Simulation summary

At the r²SCAN level, MgHfAgIn intermetallic (space group P4mm) shows a size of the Hf NMR quadrupolar coupling C_Q of 932 MHz, a highest-frequency Hf NQR line of 200 MHz, a V_zz(Ag) of 1.15 ×10²¹ V/m², an electric field gradient asymmetry η at the silver nucleus of 0.00, a V_zz(In) of -6.37 ×10²¹ V/m² and an electric field gradient asymmetry η at the indium nucleus of 0.00.